Calculated properties

Formula & Space group & Theory & Remark & Energy of mixing from CsH2N and KH2N in the Cm structure [meV/atom] \\
\hline
Cs$_2$KH$_6$N$_3$ & #8 & revTPSS & doubtful: it includes the strain energy of another functional's geometry & 3.140 \\